Calculated properties

compound; symmetry; theory; result
LiNi2AlO4; Cmmm; PBE+U; D_calc 4.93 g/cm^3
RbSbTe2; R-3m; DFT (r2SCAN); "D_calc 5.09 g/cm^3; decomposition energy ΔE_d (compound minus competing phases) 13 meV/atom; cohesion energy 2.57 eV per atom"